{"compound": "wurtzite Si₀.₅Ge₀.₅", "method": "HSE06@PBE", "calculated band-gap energy [eV]": 0.97, "measured": "Si0.5Ge0.5 (alloy, amorphous): optical gap = 1.45 eV (film, hydrogenated a-Si,Ge:H, about 50 at.% Ge, glow discharge, Tauc plot)"}